DFT results

Compound; Symmetry; Method; First-step mass loss due to Zn release [%]
tetragonal PdPtZn₂; P4/mmm; r2SCAN meta-GGA; 7.6
tetragonal ZnSiP₂ (zinc silicon diphosphide); P4̄m2; r2SCAN meta-GGA; 42.1